Q: What does HSE06 give for GaTi3Zn2 (space group Cmmm) (remark: without LO-TO splitting)?
A: The maximum zone-center phonon frequency (no LO-TO splitting) is 280 cm^-1.

Q: What does WC give for PbLaAgSeTe2 (space group Cmcm)?
A: The theoretical band gap is 1.02 eV.

Task: estimate the r2SCAN result for NiRu2Y3 (space group P4/mmm) (+2% (110) biaxial strain).
Answer: lattice strain perpendicular to the (110) planes -1.793 %

Q: What does RPA@r2SCAN give for CoCuGa2 (space group I-4m2) (remark: doubtful: it includes the strain energy of another functional's geometry)?
A: The formation energy is -0.12 eV/atom.

Q: What does HSE06 give for Be4CdTe5 (space group I-4m2) (uniaxially strained by -0.8% along [001])?
A: The a-axis length is 4.085 Å, the c-axis length is 29.40 Å, the volumetric mass density is 5.324 g cm⁻³, the avg. NN distance r_NN is 2.486 Å, the shortest Be–neighbor distance in the first coordination shell is 2.444 Å and the d_max from Be to its first coordination shell is 2.464 Å.

Task: estimate the r2SCAN result for Pt2Rh (space group P-3m1).
Answer: formation energy 0.00 eV/atom

Q: What does EAM (force field) give for CoPd2Pt2 (space group I4mm)?
A: The Voigt–Reuss–Hill shear modulus is 66.54 GPa, the Hill-averaged Young's modulus is 183.3 GPa, the c11 is 361.1 GPa, the c12 is 179.2 GPa, the c13 is 220.1 GPa and the c33 is 283.2 GPa.

Q: What does r2SCAN give for K2SSbScTe3 (space group Pm) ([001] axis strained by +2.4%, remaining dimensions unchanged) (remark: without LO-TO splitting)?
A: The maximum zone-center phonon frequency (no LO-TO splitting) is 248 cm^-1.